Computed values

GaInPd$_{4}$La$_{2}$ (space group P$\bar{3}$m1, trigonal); DFT-r2SCAN; wavelength at the reflectance minimum 530 nm; reflectance R(λ$_{dip}$) 35 %
AuAg$_{3}$Sr$_{2}$Sb$_{4}$ (space group P$\bar{4}$m2, tetragonal); r²SCAN+rVV10; wavelength at the reflectance minimum 640 nm; reflectance R(λ$_{dip}$) 36 %
Sn$_{4}$ZnMg$_{5}$ (space group P4/mmm, tetragonal); DFT-r2SCAN; wavelength at the reflectance minimum 510 nm; reflectance R(λ$_{dip}$) 54 %
NiSrGe$_{2}$Si (space group I4mm, tetragonal); DFT-r2SCAN; wavelength at the reflectance minimum 600 nm; reflectance R(λ$_{dip}$) 48 %
PtMg$_{2}$Ac (space group Cmcm, orthorhombic); DFT-r2SCAN; wavelength at the reflectance minimum 610 nm; reflectance R(λ$_{dip}$) 56 %
Nb2VRu9 (space group P4/mmm); DFT-r2SCAN; wavelength at the reflectance minimum 600 nm; reflectance R(λ$_{dip}$) 64 %
MnCoSb (space group P4/nmm); DFT-r2SCAN; wavelength at the reflectance minimum 530 nm; reflectance R(λ$_{dip}$) 42 %
PdRhP (space group Pnma, orthorhombic); DFT-r2SCAN; wavelength at the reflectance minimum 520 nm; reflectance R(λ$_{dip}$) 45 %
Ca2Sc2Si2O (space group I4/mmm); DFT-r2SCAN; wavelength at the reflectance minimum 540 nm; reflectance R(λ$_{dip}$) 36 %
SrGaGe (space group P63/mmc); DFT-r2SCAN; wavelength at the reflectance minimum 570 nm; reflectance R(λ$_{dip}$) 41 %
Co$_{5}$Nb (space group F$\bar{4}$3m, cubic); DFT-r2SCAN; wavelength at the reflectance minimum 490 nm; reflectance R(λ$_{dip}$) 53 %
In$_{4}$Ni$_{4}$Y$_{3}$ (space group Immm, orthorhombic); DFT-r2SCAN; wavelength at the reflectance minimum 600 nm; reflectance R(λ$_{dip}$) 53 %